Simulation summary

## V$_2$Sr$_2$BaO$_8$ (R-3m)
HSE06 results
net moment: 0.00 μB/atom

## GaAgSi$_2$As$_2$P$_2$ (P-4)
HSE06 results
computed least direct gap: 1.39 eV
computed band gap with spin-orbit coupling: 1.26 eV

## Re$_2$Rb$_4$O$_9$ (P1), gap: G0W0, wavelength: 470, thickness: 500
r2SCAN with independent particles and G0W0's gap, where absorption reaches 1 per μm results
photon energy at which absorption reaches 1 per μm: 5.38 eV

## HfCu$_2$Te$_3$ (C2/m), temperature: 600, bands: hse06, carriers: holes, doping: 19
AMSET without the carriers' screening of phonons (r2SCAN's bands fitted to HSE06's, with spin-orbit coupling) results
Seebeck coefficient with 10¹⁹ holes per cm³ at 600 K by AMSET: 263 μV/K
peak power factor with holes at 600 K by AMSET: 16.0 μW/(cm K²)
peak power factor with holes at 600 K by AMSET along the best axis: 30.6 μW/(cm K²)
ratio of the best axis's peak power factor with holes at 600 K by AMSET to the worst axis's at that doping: 3.9
peak figure of merit with holes at 600 K for an assumed lattice: 0.64

## GaIn$_8$Ag$_3$ (C2)
PBEsol results
bulk modulus: 58 GPa

## NbCu$_2$Cs$_3$Te$_4$I$_2$ (I-42m)
r2SCAN results
density: 3.95 g/cm³
energy above competing phases: 111 meV/atom
cohesive energy: 3.21 eV/atom

## CsW$_6$Sb$_2$O$_{26}$N (R3)
r2SCAN+U results
density: 5.80 g/cm³
energy above competing phases: 33 meV/atom

## Mg6AgZn3 (P63mc)
r2SCAN results
shear modulus: 22 GPa
Young's modulus: 59 GPa

## AuZnCuSiTe$_4$ (I-4), temperature: 300
Boltzmann equation in PET-OMat, on a structure that the potential relaxed and DFT didn't results
share of the lattice thermal conductivity that is tunnelling between modes at 300 K by the Boltzmann equation in a learned potential: 10.07 %
share of the heat-carrying phonons' scattering that is by four-phonon collisions at 300 K by the Boltzmann equation in a learned potential: 22.4 %
free path beyond which half of the heat is carried at 300 K by the Boltzmann equation in a learned potential: 18.4 nm
lattice thermal conductivity along a at 300 K by the Boltzmann equation in a learned potential: 1.13 W/(m K)
lattice thermal conductivity along b at 300 K by the Boltzmann equation in a learned potential: 1.13 W/(m K)
lattice thermal conductivity along c at 300 K by the Boltzmann equation in a learned potential: 0.82 W/(m K)

## Nb$_4$TaC$_5$ (310) (I4/m)
r2SCAN results
surface energy: 1.60 J/m2

## Pt4Te3Se (R3m), spin-orbit: if heavy
the Boltzmann equation for a metal (r2SCAN, scaled by Ziman's formula, with PBEsol's spin-orbit correction) results
phonon-limited resistivity at 77 K by Ziman's formula in r2SCAN, with any correction for spin-orbit coupling: 3.78 μΩ cm

## In$_8$CuTc$_2$ (P4/mmm)
r2SCAN results
shear modulus: 49 GPa
Young's modulus: 125 GPa

## Os$_2$MgO$_6$ (P4$_2$/mnm)
r2SCAN results
shear modulus: 92 GPa
Young's modulus: 241 GPa

## Ag$_2$Pt$_2$B (P6$_3$/mmc)
r2SCAN results
net moment: 0.00 μB/atom

## Al$_5$ZnAs$_6$ (P31m)
r2SCAN, for the best-conducting or the mean polarisation results
remark: above a zero of ε1 at 0.77 eV that is too damped to count
energy of the lowest plasmon for the best-conducting or the mean polarisation: 16.19 eV

## GeSi$_2$ (R-3), temperature: 600, bands: hse06, doping: 21
r2SCAN's bands fitted to HSE06's (with spin-orbit coupling) results
band gap of the bands used, in HSE06 with spin-orbit coupling, negative for an overlap: 0.89 eV

## TiTa2O6 (P42/mnm)
r2SCAN+U results
energy of formation: -3.14 eV/atom

## TaInO$_3$ (R-3)
r2SCAN results
shear modulus: 20 GPa
Young's modulus: 50 GPa

## NiW2S4F2 (P-3m1)
r2SCAN results
net moment: 0.00 μB/atom

## SiP (P-3c1), carriers: electrons
HSE06 results
least vertical distance from the electrons' band to the next, near its edge, in HSE06, up to 5 eV: 0.00 eV
limited density-of-states mass of the electrons in HSE06: 1.27 mₑ

## GaIrSe3 (Pnma), temperature: 300
r2SCAN+rVV10 results
lattice thermal conductivity along c at 300 K by the Boltzmann equation in r2SCAN: 5.46 W/(m K)

## Ag$_2$GeO$_3$ (P2$_1$2$_1$2$_1$)
r2SCAN results
shear modulus: 17 GPa
Young's modulus: 49 GPa

## GeOs$_2$SiS$_4$ (P1)
r2SCAN results
shear modulus: 97 GPa
Young's modulus: 234 GPa

## Bi$_2$CdSr$_2$ (130) (Cmc2$_1$)
r2SCAN+rVV10 results
ionization energy: 3.31 eV